Computed values

Within DD-r2SCAN, Nb on Hf's site next to S on O's site in monoclinic HfO2 (P21/c) (in its lowest form at each charge) (remark: not checked against measurements) is found to have a V$_{rel}$ (q = 0) of 1.7 Å^3.
Within HSEsol, Al on Ge's site next to interstitial H in alpha-quartz GeO2 (P3121) (in its lowest form at each charge) (remark: not checked against measurements) is found to have a defect relaxation volume in charge state +1 at E$_{F}$ = E$_{VBM}$ of 0.5 Å^3 and a defect relaxation volume in charge state +1 at E$_{F}$ = E$_{CBM}$ of 7.6 Å^3.
Within HSE06 hybrid DFT, the $\mathrm{Mg_{Al}}$-$\mathrm{N_{O}}$ complex in θ-aluminum oxide (charge-state-specific ground-state geometry) (remark: not checked against measurements) is found to have a defect relaxation volume in charge state +1 at E$_{F}$ = E$_{VBM}$ of 8.6 Å^3 and a defect relaxation volume in charge state +1 at E$_{F}$ = E$_{CBM}$ of 15.9 Å^3.
Within r2SCAN meta-GGA, the $\mathrm{Be_{B}}$-$\mathrm{Mg_{B}}$ complex in c-boron nitride (charge-state-specific ground-state geometry) (remark: not checked against measurements) is found to have a defect relaxation volume in charge state -1 at E$_{F}$ = E$_{VBM}$ of 12.6 Å^3, a defect relaxation volume in charge state -1 at E$_{F}$ = E$_{CBM}$ of 12.1 Å^3, a (dE_f/dε_∥)_min over orientations, (001) biaxial strain, tension positive, q = -1, E$_{F}$ = E$_{VBM}$ of -510 meV/%, a max. slope of formation energy vs. (001) biaxial tensile strain across orientational variants of the defect, q = -1, E$_{F}$ = VBM of -432 meV/%, a dE_f/dε for uniaxial stress ∥ [110] (ε > 0 in tension, q = -1, E$_{F}$ = E$_{VBM}$, min. over orientations) of -271 meV/% and a maximum strain derivative of the defect formation energy over orientations, uniaxial tension along [110], charge state -1, Fermi level at the VBM of -164 meV/%.
The $\mathrm{B_{Si}}$-$\mathrm{C_{N}}$ complex in sinoite (disilicon dinitride oxide) (charge-state-specific ground-state geometry) was studied in r2SCAN meta-GGA (remark: not checked against measurements), where its V$_{rel}$ (q = 0) equals -9.4 Å^3, its strain derivative of the formation energy in charge state 0 under tensile biaxial strain in the (001) plane equals 209 meV/% and its formation energy change per unit tensile strain under [100] uniaxial stress, defect charge 0 equals 149 meV/%.
Within r2SCAN meta-GGA, Sn on Si's site next to a vacancy of Si in α-quartz SiO2 (P3221) (in its lowest form at each charge) (remark: depends on the cell's size; not checked against measurements) is found to have a V$_{rel}$ (q = 0) of -5.2 Å^3, a strain derivative of the formation energy in charge state 0 under tensile biaxial strain in the (001) plane of -52 meV/%, a lowest slope of formation energy vs. tensile strain among defect orientations, uniaxial stress along [100], charge 0 of -54 meV/% and a maximum ∂E$_{form}$/∂ε over orientations, uniaxial tension along [100] with lateral relaxation, charge state 0 of 4 meV/%.
Interstitial Ar in Pd (Fm-3m) (another low site, Ar takes a site of Pd and pushes that atom out, Ar next to 13 Pd, host Pd displaced off the lattice sites, 0.06 Å from the nearest ideal Pd site) was studied in r2SCAN meta-GGA (remark: run without spin, though r2SCAN would give the crystal moments; rough, from a coarse k-mesh), where its Ω$_{rel}$ equals 39.5 Å^3.
The $\mathrm{Ag_{Zn}}$-$\mathrm{S_{O}}$ complex in wurtzite zinc oxide (charge-state-specific ground-state geometry) was studied in r2SCAN meta-GGA (remark: not checked against measurements), where its V$_{rel}$ (q = 0) equals 17.2 Å^3, its strain derivative of the formation energy in charge state 0 under tensile biaxial strain in the (001) plane equals -241 meV/% and its formation energy change per unit tensile strain under [100] uniaxial stress, defect charge 0 equals -63 meV/%.
Within DD-r2SCAN, B on Si's site next to a vacancy of Si in 4H-SiC (P63mc) (in its lowest form at each charge) (remark: the spin is unsure; the pair may not be bound; not checked against measurements) is found to have a defect relaxation volume in charge state -3 at E$_{F}$ = E$_{VBM}$ of -1.6 Å^3, a defect relaxation volume in charge state -3 at E$_{F}$ = E$_{CBM}$ of -3.1 Å^3, a slope of defect formation energy vs. (001) biaxial tensile strain, charge state -3, Fermi level at VBM of 157 meV/%, a dE_f/dε for uniaxial stress ∥ [100] (ε > 0 in tension, q = -3, E$_{F}$ = E$_{VBM}$, min. over orientations) of 32 meV/% and a maximum strain derivative of the defect formation energy over orientations, uniaxial tension along [100], charge state -3, Fermi level at the VBM of 87 meV/%.
Al on Ge's site next to N on Ge's site in diamond-cubic Ge (Fd-3m) (in its lowest form at each charge) was studied in r2SCAN meta-GGA, where its V$_{rel}$ (q = 0) equals -25.7 Å^3, its strain derivative of the formation energy in charge state 0 under tensile biaxial strain in the (001) plane equals 150 meV/%, its lowest slope of formation energy vs. tensile strain among defect orientations, uniaxial stress along [110], charge 0 equals 69 meV/% and its maximum ∂E$_{form}$/∂ε over orientations, uniaxial tension along [110] with lateral relaxation, charge state 0 equals 78 meV/%.
Interstitial O next to a vacancy of Al in Al3Ni (Pnma) (vacancy on the 8d Al site) was studied in r2SCAN meta-GGA (remark: only metastable, as the same atoms are lower as a pair; another form has nearly the same energy), where its Ω$_{rel}$ (supercell size: 192 sites) equals 1.8 Å^3, its d$_{min}$(defect–Al) equals 1.80 angstrom, its distance from the O defect atom to the center of the vacant site equals 1.57 angstrom and its net atomic charge of the O defect atom from Bader analysis equals -1.77 e.
Within HSE06 hybrid DFT, the $\mathrm{Hf_{Y}}$-$\mathrm{Si_{Y}}$ complex in bixbyite yttria (charge-state-specific ground-state geometry) (remark: not checked against measurements) is found to have a defect relaxation volume in charge state -1 at E$_{F}$ = E$_{VBM}$ of -0.7 Å^3 and a defect relaxation volume in charge state -1 at E$_{F}$ = E$_{CBM}$ of -5.4 Å^3.
Interstitial S ($\mathrm{S_{i}}$) diffusion in cobalt monosilicide (P2$_{1}$3) (rate-limiting transition state for 3D diffusion, S with 3 Co and 3 Si neighbors) was studied in r2SCAN meta-GGA (remark: rough, from a coarse k-mesh), where its Ω$_{rel}$ equals 22.1 Å^3.
Ni on Al's site in rhombohedral LaAlO3 (R-3c) (in its lowest form at each charge) was studied in r2SCAN meta-GGA (remark: rough, as the host's stress is far from linear; not checked against measurements), where its defect relaxation volume in charge state -1 at E$_{F}$ = E$_{VBM}$ equals 7.0 Å^3 and its defect relaxation volume in charge state -1 at E$_{F}$ = E$_{CBM}$ equals 8.0 Å^3.
Within r2SCAN meta-GGA, P trapped at a vacancy in Pt (Fm-3m) (P next to 8 Pt) (remark: run without spin, though r2SCAN would give the crystal moments; rough, from a coarse k-mesh) is found to have an Ω$_{rel}$ of 1.8 Å^3.
Zr on Ga's site in zinc-blende GaP (F-43m) (in its lowest form at each charge) was studied in r2SCAN meta-GGA (remark: not checked against measurements), where its defect relaxation volume in charge state -1 at E$_{F}$ = E$_{VBM}$ equals 12.3 Å^3, its defect relaxation volume in charge state -1 at E$_{F}$ = E$_{CBM}$ equals 15.4 Å^3, its slope of defect formation energy vs. (001) biaxial tensile strain, charge state -1, Fermi level at VBM equals -78 meV/% and its slope of defect formation energy vs. tensile strain, uniaxial stress along [110], charge -1, Fermi level at the valence band edge equals -38 meV/%.
C on O's site next to Ga on Zr's site in monoclinic ZrO2 (P21/c) (in its lowest form at each charge) was studied in DD-r2SCAN (remark: not checked against measurements), where its defect relaxation volume in charge state +2 at E$_{F}$ = E$_{VBM}$ equals 0.7 Å^3 and its defect relaxation volume in charge state +2 at E$_{F}$ = E$_{CBM}$ equals 1.4 Å^3.
Within DD-r2SCAN, the $\mathrm{Ge_{Ga}}$-$\mathrm{N_{O}}$ complex in β-gallium(III) oxide (charge-state-specific ground-state geometry) (remark: not checked against measurements) is found to have a defect relaxation volume in charge state +1 at E$_{F}$ = E$_{VBM}$ of 1.0 Å^3 and a defect relaxation volume in charge state +1 at E$_{F}$ = E$_{CBM}$ of 8.2 Å^3.
Within HSE06 hybrid DFT, the $\mathrm{As_{C}}$-$\mathrm{C_{i}}$ complex in cubic diamond (carbon) (charge-state-specific ground-state geometry) (remark: the spin is unsure) is found to have a defect relaxation volume in charge state +1 at E$_{F}$ = E$_{VBM}$ of 21.0 Å^3, a defect relaxation volume in charge state +1 at E$_{F}$ = E$_{CBM}$ of 21.8 Å^3, a (dE_f/dε_∥)_min over orientations, (001) biaxial strain, tension positive, q = +1, E$_{F}$ = E$_{VBM}$ of -1274 meV/%, a max. slope of formation energy vs. (001) biaxial tensile strain across orientational variants of the defect, q = +1, E$_{F}$ = VBM of -704 meV/%, a dE_f/dε for uniaxial stress ∥ [110] (ε > 0 in tension, q = +1, E$_{F}$ = E$_{VBM}$, min. over orientations) of -677 meV/% and a maximum strain derivative of the defect formation energy over orientations, uniaxial tension along [110], charge state +1, Fermi level at the VBM of -326 meV/%.
Within HSE06 hybrid DFT, the $\mathrm{Si_{Al}}$-$\mathrm{Ti_{Al}}$ complex in wurtzite aluminum nitride (P6$_{3}$mc) (charge-state-specific ground-state geometry) (remark: not checked against measurements) is found to have a V$_{rel}$ (q = 0) of 3.3 Å^3, a strain derivative of the formation energy in charge state 0 under tensile biaxial strain in the (001) plane of -142 meV/%, a lowest slope of formation energy vs. tensile strain among defect orientations, uniaxial stress along [100], charge 0 of -70 meV/% and a maximum ∂E$_{form}$/∂ε over orientations, uniaxial tension along [100] with lateral relaxation, charge state 0 of -38 meV/%.
N on Si's site next to S on Si's site in diamond cubic Si (Fd-3m) (in its lowest form at each charge) was studied in DD-r2SCAN, where its defect relaxation volume in charge state +1 at E$_{F}$ = E$_{VBM}$ equals -20.8 Å^3, its defect relaxation volume in charge state +1 at E$_{F}$ = E$_{CBM}$ equals -23.5 Å^3, its slope of defect formation energy vs. (001) biaxial tensile strain, charge state +1, Fermi level at VBM equals 163 meV/%, its dE_f/dε for uniaxial stress ∥ [110] (ε > 0 in tension, q = +1, E$_{F}$ = E$_{VBM}$, min. over orientations) equals -15 meV/% and its maximum strain derivative of the defect formation energy over orientations, uniaxial tension along [110], charge state +1, Fermi level at the VBM equals 167 meV/%.
The $\mathrm{Cd_{Ga}}$-$\mathrm{F_{N}}$ complex in wurtzite gallium nitride (charge-state-specific ground-state geometry) was studied in HSE06 hybrid DFT (remark: not checked against measurements), where its defect relaxation volume in charge state -1 at E$_{F}$ = E$_{VBM}$ equals 12.2 Å^3, its defect relaxation volume in charge state -1 at E$_{F}$ = E$_{CBM}$ equals 6.1 Å^3, its slope of defect formation energy vs. (001) biaxial tensile strain, charge state -1, Fermi level at VBM equals -105 meV/%, its dE_f/dε for uniaxial stress ∥ [100] (ε > 0 in tension, q = -1, E$_{F}$ = E$_{VBM}$, min. over orientations) equals -49 meV/% and its maximum strain derivative of the defect formation energy over orientations, uniaxial tension along [100], charge state -1, Fermi level at the VBM equals -12 meV/%.
Within HSE06 hybrid DFT, the $\mathrm{Mg_{Sc}}$-$\mathrm{V_{Sc}}$ complex in cubic scandia (charge-state-specific ground-state geometry) (remark: not checked against measurements) is found to have a defect relaxation volume in charge state -1 at E$_{F}$ = E$_{VBM}$ of 2.5 Å^3 and a defect relaxation volume in charge state -1 at E$_{F}$ = E$_{CBM}$ of 1.2 Å^3.
Within HSE06 hybrid DFT, Te on As's site next to interstitial H in zinc-blende GaAs (F-43m) (in its lowest form at each charge) is found to have a V$_{rel}$ (q = 0) of 15.1 Å^3, a strain derivative of the formation energy in charge state 0 under tensile biaxial strain in the (001) plane of -78 meV/%, a lowest slope of formation energy vs. tensile strain among defect orientations, uniaxial stress along [110], charge 0 of -40 meV/% and a maximum ∂E$_{form}$/∂ε over orientations, uniaxial tension along [110] with lateral relaxation, charge state 0 of -37 meV/%.
Interstitial C ($\mathrm{C_{i}}$) diffusion in ruthenium(IV) oxide (P4$_{2}$/mnm) (highest saddle point on the [001] migration path, C adjacent to 2 O) was studied in r2SCAN meta-GGA (remark: run without spin, though r2SCAN would give the crystal moments; rough, from a coarse k-mesh), where its Ω$_{rel}$ equals 10.8 Å^3.
Li on Be's site next to Li on Be's site in wurtzite BeO (P63mc) (in its lowest form at each charge) was studied in r2SCAN meta-GGA (remark: not checked against measurements), where its defect relaxation volume in charge state -1 at E$_{F}$ = E$_{VBM}$ equals 9.6 Å^3, its defect relaxation volume in charge state -1 at E$_{F}$ = E$_{CBM}$ equals 1.7 Å^3, its slope of defect formation energy vs. (001) biaxial tensile strain, charge state -1, Fermi level at VBM equals -345 meV/%, its dE_f/dε for uniaxial stress ∥ [100] (ε > 0 in tension, q = -1, E$_{F}$ = E$_{VBM}$, min. over orientations) equals -135 meV/% and its maximum strain derivative of the defect formation energy over orientations, uniaxial tension along [100], charge state -1, Fermi level at the VBM equals -127 meV/%.
Within HSE06 hybrid DFT, the $\mathrm{Ti_{Si}}$-$\mathrm{H_{i}}$ complex in β-silicon nitride (P6$_{3}$/m) (charge-state-specific ground-state geometry) (remark: not checked against measurements) is found to have a defect relaxation volume in charge state -1 at E$_{F}$ = E$_{VBM}$ of 9.6 Å^3, a defect relaxation volume in charge state -1 at E$_{F}$ = E$_{CBM}$ of 7.4 Å^3, a slope of defect formation energy vs. (001) biaxial tensile strain, charge state -1, Fermi level at VBM of -164 meV/%, a dE_f/dε for uniaxial stress ∥ [100] (ε > 0 in tension, q = -1, E$_{F}$ = E$_{VBM}$, min. over orientations) of -100 meV/% and a maximum strain derivative of the defect formation energy over orientations, uniaxial tension along [100], charge state -1, Fermi level at the VBM of -14 meV/%.
He trapped at a vacancy of Ru in Ru2Al3 (I4/mmm) (He next to 9 Al and 5 Ru) was studied in r2SCAN meta-GGA (remark: rough, from a coarse k-mesh), where its Ω$_{rel}$ equals 2.4 Å^3.
The $\mathrm{Sc_{In}}$-$\mathrm{V_{In}}$ complex in cubic indium(III) oxide (in the energetically most favorable arrangement on its migration route) was studied in HSE06 hybrid DFT (remark: a rival form or path lies close; not checked against measurements), where its defect relaxation volume in charge state -3 at E$_{F}$ = E$_{VBM}$ equals 7.2 Å^3 and its defect relaxation volume in charge state -3 at E$_{F}$ = E$_{CBM}$ equals -10.7 Å^3.
$\mathrm{Cr_{Sn}}$ in rutile tin dioxide (P4$_{2}$/mnm) (charge-state-specific ground-state geometry) was studied in r2SCAN meta-GGA (remark: not checked against measurements), where its defect relaxation volume in charge state -1 at E$_{F}$ = E$_{VBM}$ equals -4.0 Å^3 and its defect relaxation volume in charge state -1 at E$_{F}$ = E$_{CBM}$ equals -12.5 Å^3.
Within HSE06 hybrid DFT, the $\mathrm{S_{O}}$-$\mathrm{V_{O}}$ complex in B1 magnesium oxide (in the energetically most favorable arrangement on its migration route) (remark: a rival form or path lies close; not checked against measurements) is found to have a V$_{rel}$ (q = 0) of 18.9 Å^3.
C on O's site next to La on Zr's site in HfZrO4 (Pc) (an ordered alloy, in its lowest form at each charge) was studied in DD-r2SCAN (remark: not checked against measurements), where its V$_{rel}$ (q = 0) equals 15.5 Å^3.